Simulation summary

Crystal & System & Method & Remark & Result \\
\hline
Si substituting for Hf near the a-HfO$_{2}$/a-SiO$_{2}$ interface & d = 0.3 Å from interface 2 into a-HfO$_{2}$, local coordination 7 × O & TASK & one site in one model; the glass itself may hold the carrier; involves a charge at which the stack's own anions bond to each other; not converged with the cell's size; the same calculation in HSE06 missed its lab check & transition level above valence band of amorphous HfO2 (+2/0) 0.24 eV \\
oxygen vacancy near the a-HfO$_{2}$/a-Al$_{2}$O$_{3}$ interface & in the amorphous HfO$_{2}$, 0.9 Å away from interface 1 & TASK & one site in one model; a metastable level in HSE06; a nearby site is lower; a lower state of another sort isn't counted; the same calculation in HSE06 missed its lab check & transition level above valence band of amorphous HfO2 (+1/0) 2.75 eV \\